* GaSbSe [Pnma], wavelength: 980, thickness: 1000, diameter: 20, bias: 1, gap: HSE06, bands: hse06: a photodiode's simulation (drift-diffusion, with HSE06's gap and carriers and r2SCAN+rVV10's spectrum) quantum efficiency at a wavelength of 980 nm 0.00 %, product of 3 dB bandwidth and QE 0.00 GHz